Simulation summary

compound & space group & functional & remark & result \\
\hline
cubic Al2CoRh & Fm-3m, no. 225 & PET-OMat-S (machine-learned potential) & - & volume 12.6 Å³/atom \\
tetragonal Li8Ag & I4/mmm, no. 139 & r2SCAN & doubtful & volume 18.2 Å³/atom \\
tetragonal Rb2TeO2F4 & I4/m, no. 87 & r2SCAN & doubtful: two programs disagree under PBEsol & extinction coefficient at 193 nm 0.132 \\
trigonal ordered Cs0.5K2.5Sb & P3m1, no. 156 & SCAN+rVV10 & - & hole mass (harmonic mean over directions) 1.696 m_e \\